Simulation summary

compound; space group; case; functional; remark; result
TiV5W3Ag; Cmme; -; r²SCAN; -; volume 14.8 A^3/atom
SnGe6 (tin germanide); R-3; -; r²SCAN+rVV10; -; net magnetization 0.00 μ_B/atom
Zn23Be8SnTe32 (zinc beryllium tin telluride); P-42m; -; HSEsol; -; volume 26.8 A^3/atom
Y4In2Se7; C2/m; (023) surface; r²SCAN+rVV10; perhaps lowered by a distortion; specific surface energy 0.73 J/m²